First-principles data

cubic BN (F-43m) doped with Se on 1.56% of the N sites (1.3×10²¹ cm⁻³), neutral dopants in a periodic supercell, undoped r2SCAN lattice parameters; r²SCAN (remark: the same calculation in HSE06 missed its lab check); relative SOC correction to m_opt for the undoped host with rigid bands at the same electron concentration n: 0.0 %
beryllium-doped AlAs (F-43m) with a dopant concentration of 3.4×10²⁰ atoms/cm³ (1.56% of the aluminum replaced), neutral dopants in a periodic supercell, undoped r2SCAN lattice parameters; r²SCAN (remark: the same calculation in HSE06 missed its lab check); SOC correction to m*_opt for the undoped host with rigid bands filled to the same hole density: 24 %